Task: estimate the RPBE at r²SCAN's lattice result for the In_Zn–H_i center in sphalerite zinc(II) selenide (C3v-symmetric defect, net charge 0).
Answer: bond length H-In (at the defect, 64-site cell, one k-point) 1.817 Å

Q: What does r²SCAN give for the Se_P–H_i center in zinc-blende indium(III) phosphide (C3v-symmetric defect, net charge 0)?
A: The bond length H-In (at the defect, 64-site cell, one k-point) is 1.877 Å and the net spin moment is 0 μB.